Computed values

* antifluorite Mg2Sn (Fm-3m): LDA a 6.663 Å; vs measured: a = 6.777 Å (fluorite type (C1))
* α-Bi2Te3: GGA-PBE a 4.444 Å, lattice constant c 32.369 Å; vs measured: a = 4.38, c = 30.45 Å (tetradymite, 298 K)